crystal & space group & functional & cell length a [Å] & c lattice constant [Å] & ρ [g/cm3] & mean NN distance [Å] \\
\hline
As$_{3}$In$_{6}$PSb$_{2}$ & P-4m2 & r2SCAN & 4.404 & 18.66 & 5.450 & 2.672 \\